| Compound | Space group | System | Functional | Result | lab value |
|---|---|---|---|---|---|
| orthorhombic LiCuS2 | Pnnm | -3% (010) biaxial strain | PBEsol | lattice parameter a 5.668 Å; unit-cell edge length b 6.719 Å; unit-cell edge length c 3.258 Å; mass density 3.603 g/cc; mean NN distance 2.302 Å; shortest S–X distance (X in the first shell) 2.208 Å | - |
| hexagonal tungsten monophosphide | P-6m2 | -1.5% (0001) biaxial strain | PBEsol | lattice parameter a 3.164 Å; unit-cell edge length c 3.228 Å; mass density 12.74 g/cc; mean NN distance 2.438 Å; shortest P–X distance (X in the first shell) 2.438 Å; maximum first-shell bond length around phosphorus 2.438 Å | unstrained WP (MnP-type, Pnma): density = 12.3 g/cm³ |
| trigonal NbMoS3Se | P3m1 | -1% uniaxial strain parallel to [1-100] | PBE+D3(BJ) | lattice parameter a 3.236 Å; unit-cell edge length c 12.09 Å; mass density 5.478 g/cc; mean NN distance 2.445 Å; shortest Se–X distance (X in the first shell) 2.526 Å; maximum first-shell bond length around selenium 2.534 Å | - |
| orthorhombic BaSrZr2O6 | Amm2 | +1% (001) biaxial strain | PBEsol | lattice parameter a 8.401 Å; unit-cell edge length b 5.942 Å; unit-cell edge length c 5.853 Å; mass density 5.721 g/cc; mean NN distance 2.223 Å; shortest O–X distance (X in the first shell) 2.068 Å | - |